Calculated properties

A (112̄0) slab of CoPd intermetallic (R3̄m) (slab thickness = 6.6 Å) was studied in PBEsol (remark: doubtful), where its spin polarisation near the Fermi level equals -72.00 %.

Neutral V(O) (site 2 of 2) in WO₃ (tungsten oxide) (P4/mmm) (biaxial ε_∥ = +2% on (001), 32 atoms/cell) was studied in PBEsol (remark: doubtful), where its net spin moment of the cell equals 0.219 μB and its largest spin moment on one atom equals 0.049 μB.

a (112̄0)-oriented CdSiAs₂ surface (R3m) (slab thickness = 6.2 Å) was studied in PBE, where its surface energy equals 0.26 J/m².

Within r2SCAN, Hf₂ZrTi₄N₇ (hafnium zirconium titanium nitride) (I4mm) is found to have a density of states within about 0.4 eV of the Fermi level of 0.373 states/eV per atom.

BaCaHf2O6 (I-42m) was studied in PBE0@PBE, where its calculated band gap equals 6.60 eV.

Within HSE06@PBE, a 2D sheet of Sn₄S₅Se₃ (Pm) (1 monolayer) (remark: doubtful) is found to have an electron affinity of 4.90 eV.

HfMo2TiO8 (Pmmm) was studied in PBE, where its energy of formation equals -2.43 eV per atom.

Ta₂VC₃ (tantalum vanadium carbide) (Immm) was studied in PBE (remark: doubtful: it includes the strain energy of another functional's geometry), where its energy of formation equals -0.56 eV per atom.

Within PBEsol, neutral V(O) (site 3 of 4) in Re₂MoO₉ (rhenium molybdenum oxide) (Cmmm) (24-atom simulation cell) is found to have a mean outward shift of the defect site's first shell of neighbours of 0.101 Å and a largest shift of a host atom of 0.101 Å.

The (10-10) surface of β-Sn3N4 (P63/m) (7.6 Å film) was studied in LDA (remark: doubtful: it includes the strain energy of another functional's geometry), where its surface energy equals 1.45 J/m².

Within PBEsol, AlSb (aluminum antimonide) is found to have a lattice constant a of 6.157 Å, a density of 4.233 g/cm³, a mean distance to the nearest neighbour of 2.666 Å and a shortest distance between two atoms of 2.666 Å. When it is measured, a = 6.14 Å (300 K) and the density is 4.26 g/cm³ (cubic, 298 K).

Within PBEsol, a (112̄0)-oriented MgHgSeTe surface (R3m) (slab thickness = 8.9 Å) is found to have an ionization potential of 5.51 eV.